DFT results

We ran DFT-r2SCAN on Rh on W's site in amorphous Ru46W28N26 (mean over sites) (remark: not checked against measurements; a learned potential made the glass; some hops differ from the host atom's; only 2 sites gave a value; sites were chosen for an easy hop of the host's atom) and found that its E_bind to an adjacent W vacancy (> 0 for attraction) is -0.10 eV and its Q − Q_self for the vacancy hop, with W as the self-diffusing atom (barrier difference less binding) is -0.24 eV.
We ran PBEsol on r²SCAN geometries on Ag_W substitutional defect in amorphous WN (site-averaged) (remark: not checked against measurements; a learned potential made the glass; some hops differ from the host atom's; sites were chosen for an easy hop of the host's atom) and found that its E_bind to an adjacent W vacancy (> 0 for attraction) is -0.12 eV.